{"compound": "amorphous SiO₂ with a surface OH density of 4.1 nm⁻²", "system": "band of the Si-O stretch of O bonded to Hf and Si (mixed with the motion of the slab's own bonds; one mode per cell) at the reacting site after the step O-H* + HfCl4 → O-HfCl3* + HCl, cell area 1.5 nm²", "method": "r2SCAN+rVV10", "remark": "one small patch, and a learned potential made the glass; the product may have lower forms", "average length of the stretching bonds [angstrom]": 1.589, "Cartesian interatomic force constant along the bond [eV/Å²]": 29.4, "proportion of the band due to the named motion [%]": 59}